At the r2SCAN+rVV10 level, the reaction Hf* + 4 F* + 3 Htfac(g) → Hf vacancy + HfF(tfac)3(g) + 3 HF(g) (tfac = trifluoroacetylacetonate) at a top Hf atom (originally bonded to 6 F) on HfF₄ (100) surface (periodic surface cell, 1.52 nm² in area) (remark: this method missed its lab check on which materials etch) shows an overall reaction energy per removed atom of 3.17 eV.

According to r2SCAN+rVV10, the reaction Zr* + 4 F* + 2 SiBr4(g) → Zr vacancy + ZrF2Br2(g) + 2 SiFBr3(g) at a top Zr atom (originally bonded to 6 F; already out on the surface, 6.4 Å from its lattice site) on fluorinated (-111) facet of m-ZrO₂ carrying 18.0 F per square nanometre (restructured surface, 1.33 nm² supercell) (remark: this method missed its lab check on which materials etch; the surface has many rebuilt forms, and lower ones may exist; the surface is metastable, as it has a lower form) has an overall reaction energy per removed atom of 1.79 eV.

At the HSE06-D3(BJ)//r2SCAN+rVV10 level, the etch reaction GaF3(s) + 2 CF3COOH(g) → GaF(CF3COO)2(g) + 2 HF(g) of bulk GaF3 (R-3c) (remark: only r2SCAN+rVV10 has a lab check's verdict) shows an overall reaction energy per removed atom of 2.16 eV.

At the RPBE//r2SCAN+rVV10 level, the reaction Al* + 3 F* + 2 Hacnac(g) → AlF(acnac)2(g) + 2 HF(g) (acnac = 4-iminopent-2-en-2-olate) at the added Al atom (originally bonded to 5 F) on α-AlF₃(01-12) with a single AlF₃ ad-unit (periodic surface cell, 1.92 nm² in area) (remark: r2SCAN+rVV10 missed its lab check on which materials etch) shows an overall reaction energy per removed atom of 1.51 eV.

According to HSE06-D3(BJ)//r2SCAN+rVV10, the reaction Zr* + 4 F* + Hacnac(g) → Zr vacancy + ZrF3(acnac)(g) + HF(g) (acnac = 4-iminopent-2-en-2-olate) at a top Zr atom (originally bonded to 6 F) on (100) surface of β-ZrF₄ (periodic surface cell, 1.54 nm² in area) (remark: r2SCAN+rVV10 missed its lab check on which materials etch) has an overall reaction energy per removed atom of 2.93 eV.